Computed values

With r²SCAN, we obtain for the 119Sn Mössbauer spectrum of Ti4SnC2S (P-6m2) a Sn isomer shift δ (vs. CaSnO₃ or SnO₂) of 2.05 mm/s, a tin quadrupole splitting Δ of 2.51 mm/s, a Vzz(Sn) of -30.3 ×10²¹ V/m² and a quadrupole asymmetry parameter for tin of 0.00.